Calculated properties

Hg1 O6 Te1 Ti1 (space group P312) / r2SCAN+rVV10 / shear elastic modulus: 33 GPa / modulus of elasticity: 91 GPa
LiCo3O6 (space group C2/m), (001) surface / r2SCAN (remark: may be polar) / surface formation energy: 0.5 J m⁻²
Ba3NF3 (space group P21/m) / DD-RSH-CAM with spin-orbit coupling / calculated E_gap: 3.5 eV
Mo1 O3 (space group P4/ncc) / r2SCAN+U+rVV10 / calculated E_gap: 1.2 eV [observed: Mo1 O3 (orthorhombic layer structure, Pbnm, Pnma): band gap 3.05 eV (298 K)]
GdGe26Si26N (space group R3m) / r2SCAN / calculated E_gap: 0.0 eV
Na3 Sb1 Te3 (space group P2₁3) / r2SCAN+rVV10, with faces that a learned potential relaxed and DFT didn't / nanoparticle formation energy ΔEf at a size of 5 nm, using slab models relaxed only with a machine-learned interatomic potential: -0.691 eV/atom
Cu6 Na1 O18 Rh9 (space group P31m) / r2SCAN (remark: the magnetic order is undecided) / maximum local magnetic moment: 0.17 μB / saturation magnetic polarisation Js: 0.00 T / abs(P(EF)): 3 % / energy advantage of parallel spin alignment over the best alternative arrangement: -1 meV per magnetic atom
Cu1 Ni17 Se2 Sn4 Te2 (space group P4mm) / r2SCAN / density: 8.86 g/cc / signed distance to the hull of all other phases (positive above): 38 meV atom⁻¹ / energy of cohesion: 4.21 eV/atom / total density of states (TDOS) at EF: 0.44 per eV per atom